First-principles data

## Rb2Mo3O9(SeO3) [#159]
r²SCAN, static, by perturbation theory results
powder-averaged static d: 7.58 pm/V
largest static d for like polarisations: 10.39 pm/V

## Cs2SnGeTe4 [#14]
r²SCAN+rVV10 results
density: 4.98 g/cm³
energy above competing phases: -5 meV/atom
cohesive energy: 3.08 eV/atom

## Y2ScIrS6(001) surface [#14]
DFT-r2SCAN results
surface energy: 0.80 J/m²

## NaCu2SiS2F3(102) surface [#81]
DFT-r2SCAN results
surface energy: 0.35 J/m²

## SnGe4Te5 [#8]
r²SCAN+rVV10 results
formation energy: -0.08 eV per atom

## ZrRuOsSi(001) surface [#129]
DFT-r2SCAN results
surface energy: 2.32 J/m²

## SrPr3Te4(310) surface [#221]
DFT-r2SCAN results
surface energy: 0.54 J/m²

## PdPt2P6 [#14], wavelength: 630, thickness: 600, diameter: 10, bias: 0.5, gap: HSE06, bands: semilocal
AMSET (on r²SCAN's bands) results
mobility of electrons in the photodiode: 1345.7 cm²/(V s)
mobility of holes in the photodiode: 1796.8 cm²/(V s)

## Hg2Ni3O8 [#12]
r²SCAN+U+rVV10 results
net magnetic moment: 0.00 μB per atom

## aluminium arsenide [#136]
DFT-r2SCAN results
electronic permittivity by r2SCAN: 7.88
lab value: AlAs (zincblende, F-43m): electronic permittivity 8.16

## HfNbWO6(AsO4) [#3]
TASK results
calculated excess of the least direct gap over the band gap in TASK: 0.02 eV

## Cu2Be3Te4 [#6]
r²SCAN+rVV10 results
bulk modulus: 62 GPa

## Cu3SeS2 [I-4m2]
DFT-r2SCAN results
volume: 18.1 Å³ per atom

## Sc2ZnB6 [#65]
DFT-r2SCAN results
net magnetic moment: 0.00 μB per atom

## Bi2SF4 [#160]
r²SCAN+rVV10 results
volume: 15.4 Å³ per atom

## Y2ZnO2 [#139]
DFT-r2SCAN results
contrast of the reflectance between polarisations at 633 nm: 40 points
mean ε2 of the transitions between bands from 800 to 2500 nm: 4.3
mean absorption of a small sphere in water from 700 to 1350 nm: 10.6 μm² per μm³
mean absorption of a small sphere in water from 400 to 700 nm: 43.7 μm² per μm³

## KCuRh2O4 [P-3m1], temperature: 300
Boltzmann equation in r²SCAN+U results
mean lattice thermal conductivity at 300 K by the Boltzmann equation in r2SCAN+U: 37.33 W/(m K)
lattice thermal conductivity in r2SCAN+U at 300 K in the worst direction: 13.46 W/(m K)
ratio of the lattice thermal conductivity in r2SCAN+U at 300 K in the best direction to that in the worst: 3.7
mean width of the phonons, as a share of their frequency, in r2SCAN+U at 300 K: 0.7 %
share of the lattice thermal conductivity that is tunnelling between modes at 300 K by the Boltzmann equation in r2SCAN+U: 0.35 %

## BeAl4S7 [#12]
DFT-HSE06 results
lattice thermal conductivity in its best direction at 300 K by the Boltzmann equation in HSE06: 4.69 W/(m K)

## Ag2NiTeO6 [#74]
r²SCAN+U results
density: 6.63 g/cm³
energy above competing phases: 104 meV/atom
states at Fermi level: 0.19 per eV per atom

## Hg2GaC [#14]
DFT-r2SCAN results
spin polarisation of the current, negative for the minority spin: 0.00 %
lowest plasma frequency of any direction: 0.51 eV
highest plasma frequency of any direction: 4.99 eV
resistivity times mean free path: 26.7 10⁻¹⁶ Ω m²
resistivity times mean free path, along the best axis: 16.1 10⁻¹⁶ Ω m²
resistivity times mean free path, along the worst axis: 678.0 10⁻¹⁶ Ω m²

## TiPt7BeSi [#107]
DFT-r2SCAN results
formation energy: -0.80 eV per atom

## CdRe2O8 [P-3m1]
r²SCAN+rVV10 results
calculated band gap: 4.53 eV

## Sr4PbTe5 [R-3m]
r²SCAN+rVV10 results
density: 5.43 g/cm³
energy above competing phases: 11 meV/atom
cohesive energy: 4.06 eV/atom

## BiNbO4 [Pnna], gap: HSE06, wavelength: 365, thickness: 500
r²SCAN with independent particles and HSE06's gap, at 365 nm results
refractive index at 365 nm, if that lies below the direct gap: 2.49
birefringence at 365 nm, if that lies below the direct gap: 0.051